## monoclinic HfO2 (P21/c), arsenic atom occupying an oxygen lattice site, O site, CN = 3 (Hf), d_avg = 2.08 Å, M = 0 μB (q = +1), 1 μB (q = 0)
r²SCAN results
remark: it has rearranged away from the named sites; a lower electronic state was found; one charge is never the lowest (negative U); from an extrapolated curve; such barriers missed their lab check, and real ones can be far lower
classical electron capture barrier at charge +1 from the configuration coordinate diagram: 0.01 eV